Computed values

Crystal	Space group	System	Functional	Remark	Result	measured
yttrium palladium gallium germanide (Y$_{2}$Pd$_{4}$GaGe$_{3}$)	C222	Bi$_{Ge}$ center (4-fold site), substitution level 1/9	HSE06 hybrid DFT	-	substitution energy 0.92 eV	-
CoFCl	P2$_{1}$/m	nanosheet, number of layers: 2	rVV10	doubtful	hole mass (harmonic mean over directions) 5.764 m_e	-
V-Pd compound V$_{5}$Pd$_{7}$	C2/m	neutral v$_{V}$ center (next to 8 Pd and 4 V), cell size N$_{atoms}$ = 36	DFT (PBEsol)	-	density of states within about 0.4 eV of the Fermi level 0.996 states/eV per atom; spin polarisation near the Fermi level 0.94 %; net spin moment of the cell 2.199 μB; largest spin moment on one atom 0.783 μB	-
lead oxide (Pb$_{3}$O$_{4}$)	Pbam	Pd$_{Pb}$ center (site 1 of 2), substitution level 1/12	PET-OMat-S (machine-learned potential)	-	substitution energy 1.51 eV	-
sodium titanium fluoride (Na$_{2}$TiF$_{6}$)	P$\bar{3}$1m	-	MS0	-	formation energy -3.27 eV/atom	-
cesium molybdenum sulfide (CsMo$_{3}$S$_{3}$)	P6$_{3}$/m	(0001) surface plane, 8.8 Å thick layer	HSE06 hybrid DFT	-	ionization potential 4.14 eV	-
gold oxide (Au$_{3}$O$_{2}$)	R$\bar{3}$m	-	DFT (PBEsol)	-	density of states within about 0.4 eV of the Fermi level 0.412 states/eV per atom	-
Cu2CdSiSSe3	Cm	(010) surface, 11.9 Å film	PET-OMAD-S (machine-learned potential)	-	surface energy 0.54 J/m2	-
6H-BaFeO$_{3}$	-	Sc$_{Ba}$ center (site 2 of 2), substitution level 1/6	HSE06 hybrid DFT	-	net spin moment of the cell 19 μB; largest spin moment on one atom 4.123 μB	-
Y3Ru2Ge4	C2/m	-	N12	doubtful: it includes the strain energy of another functional's geometry	formation energy -0.83 eV/atom	-
CoAl	P213	-	r2SCAN meta-GGA	-	lattice constant a 4.548 Å; density 6.065 g/cm³; mean distance to the nearest neighbour 2.356 Å; mean distance from Al to its 13 nearest neighbours 2.612 Å	CoAl (B2, Pm-3m): density = 6.14 g/cm³ (from lattice parameters)
HfTiSSe$_{3}$	P3m1	I$_{Se}$ center (site 6 of 6), substitution level 1/18	mBEEF	-	density of states within about 0.4 eV of the Fermi level 0.336 states/eV per atom	-
TlCdSbBr6	P312	(11-20) surface, 7.1 Å film	HSE06 hybrid DFT	-	ionization potential 7.44 eV	-
Ni-Cu-Al compound Ni$_{2}$CuAl$_{4}$	R3m	neutral V$_{Ni}$ center (next to 6 Al and 6 Ni), 28-atom cell, chemical potentials of the pure elements	PET-OMat-S (machine-learned potential)	-	formation energy 1.59 eV	-
Ni-In-Sn compound Ni$_{8}$InSn$_{2}$	Immm	(001) surface plane, 16.4 Å thick layer	OFR2	-	density of states within about 0.2 eV of the Fermi level 0.945 states/eV per atom	-
CaYAuSn	F-43m	(110) surface, 12.9 Å film	r2SCAN meta-GGA	-	calculated band gap 0.00 eV	-
Ca-Mg-Zn compound Ca$_{2}$Mg$_{3}$Zn	R$\bar{3}$m	neutral V$_{Mg}$ center, cell size N$_{atoms}$ = 24	HSE06 hybrid DFT	-	density of states within about 0.4 eV of the Fermi level 0.535 states/eV per atom	-
Fr$_{2}$WOCl$_{5}$	I4mm	-	DFT-LDA	-	density of states within about 0.4 eV of the Fermi level 0.294 states/eV per atom	-
Nb$_{2}$CN(11$\bar{2}$0) surface	P3m1	6.2 Å thick layer	r2SCAN+SOC	doubtful: it includes the strain energy of another functional's geometry	surface energy 2.65 J/m2	-
potassium gold selenide (KAuSe$_{2}$)	P4/mbm	neutral V$_{Se}$ center, 32-atom cell, chemical potentials of the pure elements	PET-OMat-S (machine-learned potential)	-	formation energy 1.36 eV	-
Sr-Pd-Ag compound Sr$_{2}$Pd$_{2}$Ag	P4/mbm	(100) surface plane, 11.1 Å thick layer	DFT (PBEsol)	-	surface energy 0.80 J/m2	-
manganese germanide (Mn$_{2}$Ge)	P6$_{3}$/mmc	(10$\bar{1}$0) surface plane, 10.7 Å thick layer	DFT-LDA	-	work function 3.96 eV	-
Pt-Pd compound Pt$_{5}$Pd	P4/mmm	(110) surface plane, 7.8 Å thick layer	DFT (PBEsol)	-	density of states within about 0.2 eV of the Fermi level 1.759 states/eV per atom	-
L21 HfPd$_{2}$Al(110) surface	-	6.7 Å thick layer	r2SCAN meta-GGA	-	work function 4.03 eV	-